DFT results

Ti4CN3 (space group R-3m, rhombohedral); phonons alone in r²SCAN, at 300 K; mean free path of electrons at 300 K in r2SCAN, with any correction for spin-orbit coupling 5.0 nm; phonon-limited resistivity at 300 K 18.29 μΩ cm
Sc3CO2 (space group C2/c, monoclinic); phonons alone in r²SCAN, at 300 K; mean free path of electrons at 300 K in r2SCAN 12.0 nm